{"compound": "UPS", "space_group": "P4/nmm, no. 129", "system": "neutral oxygen interstitial defect, 24-atom simulation cell, with respect to the elemental phases", "method": "HSE06 hybrid DFT", "remark": "doubtful: it includes the strain energy of another functional's geometry", "formation energy [eV]": -1.90}
{"compound": "Mo2CrMn3", "space_group": "R-3m", "system": "neutral Mn-on-Mo antisite, 24-atom cell, from the pure elements", "method": "SevenNet-0 (machine-learned potential)", "formation energy [eV]": 0.04}
{"compound": "Hf2Nb4CN5", "space_group": "P3m1, no. 156", "system": "neutral vacant hafnium site (next to 3 C and 3 N), 48-atom simulation cell, with respect to the elemental phases", "method": "r²SCAN+SOC", "formation energy [eV]": 4.12}
{"compound": "K4OBr2", "space_group": "I4/mmm", "system": "neutral O vacancy, 35-atom cell, from the pure elements", "method": "r2SCAN meta-GGA", "formation energy [eV]": 5.04}